a single oxygen vacancy with an added NH unit near the amorphous Al$_{2}$O$_{3}$/amorphous InGaZnO$_{4}$ heterointerface (0.4 Å into the a-Al$_{2}$O$_{3}$ from interface 2) was studied in HISS (remark: one site in one model; the passivant doesn't stay bonded at the defect; not checked against measurements), where its energy released on binding a free NH radical (positive if bound), charge +1 throughout equals 4.14 eV.